Calculated properties

tetragonal CaCdGe (calcium cadmium germanide) in P4/nmm, No. 129, lattice fixed to that of CaMgGe / HSEsol / calculated band gap 0.00 eV
triclinic AgF6Si in P-1, No. 2 / r²SCAN / density of states within about 0.2 eV of the Fermi level 0.681 states/eV per atom
tetragonal ClF5Sn2 in I4mm, No. 107, lattice fixed to that of Pb2ClF5 / evGW0@PBEsol / calculated band gap 5.48 eV
γ′-gallium selenide / r2SCAN+D3(BJ) / formation energy -0.68 eV per atom [experiment: GaSe (phase not stated): formation enthalpy -0.759 eV/atom (298 K, combustion calorimetry)]
cubic K2O6TeTi in Fm-3m, No. 225 / PBEsol (remark: without LO-TO splitting) / highest zone-center phonon frequency 809 cm⁻¹
cubic Al-Pt compound Al3Pt in Pm-3m, No. 221 / PBEsol / volume 14.8 Å³ per atom
AgZn5 in P-62m / LDA / volume 13.8 Å³ per atom
cubic Zr-Rh-Ni compound Zr6RhNi in Pm-3, No. 200 / LDA / volume 18.6 Å³ per atom